Q: What does r2SCAN meta-GGA give for CsFeScS3 (Cmcm)?
A: The mean Bader basin volume (Cs) is 36.5 Å³, the mean Bader basin volume (Fe) is 12.1 Å³, the mean Bader basin volume (Sc) is 10.2 Å³ and the mean Bader basin volume (S) is 30.3 Å³.

Task: estimate the r²SCAN+SOC result for tetragonal Zn4Ni5Mn (P4/mmm).
Answer: spin magnetisation 0.55 T

Q: What does r²SCAN+SOC give for Sr2SeS (P4/nmm)?
A: The valence spin splitting is 0.00 meV, the valence spin splitting coefficient α is 0.00 eV Å, the conduction spin splitting is 0.00 meV and the conduction spin splitting coefficient α is 0.00 eV Å.

Task: estimate the r2SCAN meta-GGA result for LaCo2Si2 (P4/nmm).
Answer: mean Bader basin volume (La) 19.4 Å³, mean Bader basin volume (Co) 14.4 Å³ and mean Bader basin volume (Si) 15.4 Å³

Task: estimate the r2SCAN meta-GGA result for tetragonal Ni4CBi2 (I4/mmm).
Answer: interband ε2 (3 eV) 13 and interband ε2 (5 eV) 7.6

Task: estimate the r²SCAN+rVV10 result for Na3SbSe3 (P213).
Answer: electron density of states mass 7.9 m_e, effective density of conduction states at 300 K 5.6e+20 per cm³, distance to the next conduction band 0.00 eV, hole mass 4.5 m_e, hole density of states mass 12 m_e and effective density of valence states at 300 K 1.1e+21 per cm³

Task: estimate the r2SCAN meta-GGA result for trigonal Au7P10I (P-31m).
Answer: mean Bader charge (Au) -0.07 e, mean Bader charge (P) 0.09 e and mean Bader charge (I) -0.36 e

Q: What does r2SCAN meta-GGA give for monoclinic Sc4AsTeSe2 (P2/m)?
A: The mean Bader charge (Sc) is 1.59 e, the mean Bader charge (As) is -1.90 e, the mean Bader charge (Te) is -1.36 e and the mean Bader charge (Se) is -1.55 e.